Simulation summary

compound; symmetry; functional; result
AsP7; R3; HSE06 hybrid DFT; net moment 0.00 μB/atom
AgZnSbTe4; I-4; r2SCAN meta-GGA; calculated band gap 0.37 eV
PbLa2Ti4O12; I4/mmm; HSE06, of the electrons alone, at long wavelengths; "birefringence 0.017; refractive index 2.367"
KInHf2N4; R-3m; HSE06 hybrid DFT; energy of formation -1.00 eV/atom
LiPrTe; I4/mmm; r2SCAN+rVV10; energy of formation -1.19 eV/atom
ordered Ga0.25Al0.75N; Pm; r2SCAN meta-GGA; bulk modulus 207 GPa
LiSiC2; I4_1/a; r2SCAN meta-GGA; net moment 0.00 μB/atom
MgIn4P4Te; R3m; r2SCAN+rVV10; energy of formation -0.45 eV/atom